crystal	symmetry	case	functional	remark	principal ²⁹Si hyperfine value (smallest in size) [MHz]	principal ²⁹Si hyperfine value (middle in size) [MHz]	principal ²⁹Si hyperfine value (largest in size) [MHz]
silicon-I	-	defect pair of Se on a lattice site and Zn on a lattice site (Se_Si–Zn_Si), charge +1, spin 1/2, about Cs symmetry, nucleus: Si with 4 Si at 2.35 to 2.37 Å, 2.35 Å from the atom with the most spin, mean of 2 alike	HSE06	probably depends on the cell's size; the isotropic part lacks core polarization	0.29	-0.62	-16.0
β-silicon nitride	P63/m	defect pair of a Hf atom occupying a Si lattice site and O in an interstitial position (Hf_Si–O_i), charge -1, spin 1/2, about C1 symmetry, nucleus: Si with 4 N at 1.70 to 1.74 Å, 2.98 Å from the atom with the most spin	HSE06	this charge is never the stable one; the isotropic part lacks core polarization	14.6	16.7	17.9
4H-silicon carbide	-	defect pair of a F atom occupying a C lattice site and a vanadium atom occupying a Si lattice site, 4H polytype, charge +1, spin 3/2, on the hexagonal site of C and the quasi-cubic site of Si, about C1 symmetry, nucleus: Si with 3 C at 1.85 to 1.87 Å, 3.16 Å from the atom with the most spin	HSE06	this charge is never the stable one; a state with opposed spins is lower; the ground state is unsure; the isotropic part lacks core polarization	-65.2	-65.8	-123